When interstitial F at the (10 -6 -4 1)/(8 -6 -2 -9) asymmetric grain boundary (70°) of hcp Ru (number 26 of 79 candidate sites, most stable first, ranked by a machine-learned force field, solute areal density 0.99 nm⁻²) is calculated with RPBE (remark: not checked against measurements; it moved off that site as it relaxed), the segregation energy from its most stable site in bulk Ru (negative if bound) is -1.97 eV.